According to r2SCAN, ZnSn2As3 (Cc) has a density of 5.34 g/cm³, an energy above competing phases of 103 meV/atom, a cohesive energy of 2.86 eV/atom and a states at Fermi level of 0.36 per eV per atom.
According to r2SCAN+U, Mg3BeFe4P16O48 (P2) has a density of 3.05 g/cm³ and an energy above competing phases of 20 meV/atom.
According to r2SCAN+rVV10, Mg8Pd (#139) has a density of 2.72 g/cm³, an energy above competing phases of 47 meV/atom, a cohesive energy of 2.24 eV/atom and a states at Fermi level of 0.30 per eV per atom.
In the lab, Mg3V2O8 (orthorhombic, Cmce) shows a density of 3.473 g/cm³ (calculated crystallographic density). At the r2SCAN level, Mg3V2O8 (#12) shows a density of 3.55 g/cm³ and a cohesive energy of 5.70 eV/atom.